DFT results

perovskite BaZrO3 ((001) film at +3% biaxial strain, space group Ima2, pseudocubic axes a ≤ b) was studied in r2SCAN+rVV10 (remark: not checked against measurements; functionals disagree on how polar it is; its symmetry isn't settled), where its average a-axis polar displacement of zirconium atoms equals 0.010 angstrom, its average b-axis polar displacement of zirconium atoms equals 0.010 angstrom and its average polar displacement of Zr along c equals 0.000 angstrom.